DFT results

We ran Boltzmann equation in r²SCAN on LaCrTeO₆ [P3̄1c] (remark: without scattering by spins) and found that its r2SCAN Boltzmann-transport lattice thermal conductivity anisotropy (highest/lowest direction) at 300 K is 1.38, its r2SCAN phonon thermal conductivity κph in the direction of poorest heat conduction at 300 K is 6.16 W/(m·K) and its average lattice thermal conductivity at 300 K from the Boltzmann transport equation with r2SCAN is 7.74 W/(m·K).
When MnAl2O4 spinel [Fd-3m] is calculated with Boltzmann equation in r²SCAN+rVV10 (remark: without scattering by spins), the r2SCAN Boltzmann-transport lattice thermal conductivity anisotropy (highest/lowest direction) at 300 K is 1.00, the κ_lat along the lowest-conductivity axis (T = 300 K, BTE, r²SCAN) is 17.75 W/(m·K) and the average lattice thermal conductivity at 300 K from the Boltzmann transport equation with r2SCAN is 17.75 W/(m·K).
We ran Boltzmann equation in r²SCAN+rVV10 on MgCd₂Te₃ [Cc] and found that its r2SCAN Boltzmann-transport lattice thermal conductivity anisotropy (highest/lowest direction) at 300 K is 1.13, its κ_lat along the lowest-conductivity axis (T = 300 K, BTE, r²SCAN) is 3.28 W/(m·K), its r2SCAN Boltzmann-equation mean phonon linewidth relative to frequency at 300 K is 1.76 % and its average lattice thermal conductivity at 300 K (r2SCAN+rVV10) is 3.48 W/(m·K).
When Y₅AuTe₄ [I4/m] is calculated with Boltzmann equation in r²SCAN+rVV10 (remark: without scattering by electrons; metallic, and in good metals electrons carry most of the heat; the lattice part leaves out scattering by electrons, so may be too high), the r2SCAN Boltzmann-transport lattice thermal conductivity anisotropy (highest/lowest direction) at 300 K is 1.74, the κ_lat along the lowest-conductivity axis (T = 300 K, BTE, r²SCAN) is 7.86 W/(m·K) and the average lattice thermal conductivity at 300 K (r2SCAN+rVV10) is 9.8 W/(m·K).
When YIr₂O₆ [P3̄1m] is calculated with Boltzmann equation in r²SCAN (remark: without scattering by spins), the r2SCAN Boltzmann-transport lattice thermal conductivity anisotropy (highest/lowest direction) at 300 K is 1.59, the κ_lat along the lowest-conductivity axis (T = 300 K, BTE, r²SCAN) is 7.09 W/(m·K) and the directionally averaged lattice contribution to the thermal conductivity at 300 K (DFT, r2SCAN) is 9.89 W/(m·K).
When AgIn₂AsSe₂ [I4̄m2] is calculated with Boltzmann equation in r²SCAN+rVV10 (remark: without scattering by electrons), the r2SCAN Boltzmann-transport lattice thermal conductivity anisotropy (highest/lowest direction) at 300 K is 2.25, the κ_lat along the lowest-conductivity axis (T = 300 K, BTE, r²SCAN) is 0.73 W/(m·K) and the average lattice thermal conductivity at 300 K from the Boltzmann transport equation with r2SCAN is 1.34 W/(m·K).
When CoPt₃O₆ [Cmmm] is calculated with Boltzmann equation in r²SCAN (remark: without scattering by spins), the r2SCAN Boltzmann-transport lattice thermal conductivity anisotropy (highest/lowest direction) at 300 K is 1.73, the κ_lat along the lowest-conductivity axis (T = 300 K, BTE, r²SCAN) is 19.39 W/(m·K) and the directionally averaged lattice contribution to the thermal conductivity at 300 K (DFT, r2SCAN) is 25.25 W/(m·K).
We ran Boltzmann equation in r²SCAN+rVV10 on Cu2SiTe3 [Cc] and found that its r2SCAN Boltzmann-transport lattice thermal conductivity anisotropy (highest/lowest direction) at 300 K is 1.07, its κ_lat along the lowest-conductivity axis (T = 300 K, BTE, r²SCAN) is 6.78 W/(m·K), its r2SCAN Boltzmann-equation mean phonon linewidth relative to frequency at 300 K is 1.22 % and its average lattice thermal conductivity at 300 K from the Boltzmann transport equation with r2SCAN is 6.99 W/(m·K).
When Ga₄GeBi₂Se [I4̄2m] is calculated with Boltzmann equation in r²SCAN+rVV10 (remark: without scattering by electrons), the r2SCAN Boltzmann-transport lattice thermal conductivity anisotropy (highest/lowest direction) at 300 K is 1.28, the κ_lat along the lowest-conductivity axis (T = 300 K, BTE, r²SCAN) is 4.68 W/(m·K) and the average lattice thermal conductivity at 300 K from the Boltzmann transport equation with r2SCAN is 5.56 W/(m·K).
When Fe3Se4S2 [Pm] is calculated with Boltzmann equation in r²SCAN, the r2SCAN Boltzmann-transport lattice thermal conductivity anisotropy (highest/lowest direction) at 300 K is 1.84, the κ_lat along the lowest-conductivity axis (T = 300 K, BTE, r²SCAN) is 13.45 W/(m·K), the average frequency-normalised phonon broadening at 300 K at the r2SCAN level is 0.3 % and the average lattice thermal conductivity at 300 K from the Boltzmann transport equation with r2SCAN is 17.74 W/(m·K).
When Sr₃Ga₂O₆ [I4/mmm] is calculated with Boltzmann equation in r²SCAN, the r2SCAN Boltzmann-transport lattice thermal conductivity anisotropy (highest/lowest direction) at 300 K is 1.37, the κ_lat along the lowest-conductivity axis (T = 300 K, BTE, r²SCAN) is 4.52 W/(m·K), the average frequency-normalised phonon broadening at 300 K at the r2SCAN level is 3.0 % and the average lattice thermal conductivity at 300 K from the Boltzmann transport equation with r2SCAN is 5.64 W/(m·K).
When CuPt₂Se₄ [P2/m] is calculated with Boltzmann equation in r²SCAN+rVV10 (remark: without scattering by electrons), the r2SCAN Boltzmann-transport lattice thermal conductivity anisotropy (highest/lowest direction) at 300 K is 1.34, the κ_lat along the lowest-conductivity axis (T = 300 K, BTE, r²SCAN) is 6.73 W/(m·K) and the average lattice thermal conductivity at 300 K (r2SCAN+rVV10) is 8.22 W/(m·K).